Pd₆ScZr [#123], point defect Ti_Zr, on 1 of 4 sublattice sites by r2SCAN+rVV10 (remark: doubtful: it includes the strain energy of another functional's geometry) -> substitution energy 0.88 eV
Sc2NbSi2 [P4/mbm], Hf substituting for Nb, 1 in 6 by r2SCAN -> substitution energy -0.11 eV
Te₂Zr₃ [#139], point defect Br_Te, on 1 of 10 sublattice sites by PET-OMat-S (machine-learned potential) (remark: doubtful: it includes the strain energy of another functional's geometry) -> substitution energy 0.04 eV
Co₂Te₂Y₇ [#44], point defect S_Te (8-fold site), on 1 of 6 sublattice sites by HSE06 -> substitution energy -0.51 eV
InN [#216], point defect P_In, on 1 of 16 sublattice sites by r2SCAN (remark: doubtful) -> substitution energy 0.26 eV
epsilon-NTa [#189], point defect Ag_Ta (3-fold site), on 1 of 18 sublattice sites by r2SCAN+SOC (remark: doubtful: it includes the strain energy of another functional's geometry) -> substitution energy 5.17 eV
In₉LaY₂ [#123], point defect Sn_In (site 3 of 4), on 1 of 18 sublattice sites by PET-MAD-S 1.6 (machine-learned potential) -> substitution energy 0.07 eV
stibnite (S₃Sb₂), point defect Cd_Sb (3-fold site), on 1 of 16 sublattice sites by LDA (remark: doubtful: it includes the strain energy of another functional's geometry) -> substitution energy 0.35 eV
AlPt₃ [#221], point defect Cr_Al, on 1 of 8 sublattice sites by PBEsol -> substitution energy 2.15 eV
As₃SbSi₂Zn₂ [#5], point defect Bi_Sb, on 1 of 4 sublattice sites by PET-MAD-S 1.6+D3(BJ) (machine-learned potential) -> substitution energy 0.55 eV
AlGa₂In₃Sb₆ [#6], point defect As_Sb (next to 1 Ga and 3 In), on 1 of 12 sublattice sites by LAK (remark: doubtful: it includes the strain energy of another functional's geometry) -> substitution energy -0.24 eV
bridgmanite (MgO₃Si), point defect Co_Mg, on 1 of 8 sublattice sites by PBEsol -> substitution energy 5.01 eV
CrRu₂Sn [#166], point defect Ga_Sn, on 1 of 8 sublattice sites by PET-OMat-S (machine-learned potential) -> substitution energy -0.39 eV
InMg₇ [#225], point defect Sn_In, on 1 of 8 sublattice sites by BEEF-vdW (remark: doubtful) -> substitution energy -0.10 eV
chalcopyrite As₂SnZn, point defect Pb_Sn, on 1 of 8 sublattice sites by r2SCAN+SOC -> substitution energy 0.63 eV
sodalite-type Al₆Ca₄O₁₃, point defect Ag_Ca, on 1 of 8 sublattice sites by PBEsol -> substitution energy 7.34 eV
Ag₃NO₃Se [#161], point defect Co_Ag, on 1 of 12 sublattice sites by r2SCAN+rVV10 -> substitution energy 0.13 eV
beta-Al₂O₅Ti [#63], point defect Sc_Ti, on 1 of 6 sublattice sites by PBEsol -> substitution energy 1.83 eV
enargite-type Cu₃S₄Sb, point defect Be_Cu (site 2 of 2), on 1 of 12 sublattice sites by PBEsol -> substitution energy -0.96 eV
AlCuTe₂ [#122], point defect Cr_Al, on 1 of 8 sublattice sites by MACE-MPA-0+D3(BJ) (machine-learned potential) -> substitution energy 1.35 eV
Sc2C [P-3m1], Fe substituting for Sc, 1 in 18 by HSE06 (remark: doubtful: the cells may be in different spin or electronic states, so their differences needn't come from the stated change) -> substitution energy 1.43 eV
Al6C3N2 [R-3m], H substituting for C (4-fold site), 1 in 9 by PBEsol (remark: doubtful) -> substitution energy 1.69 eV
Heusler GeLiNi₂ [#225], point defect Mn_Ni, on 1 of 16 sublattice sites by PBEsol -> substitution energy 0.91 eV
Rh₂Si [#62], point defect Al_Si, on 1 of 8 sublattice sites by PET-OMat-S (machine-learned potential) -> substitution energy 0.20 eV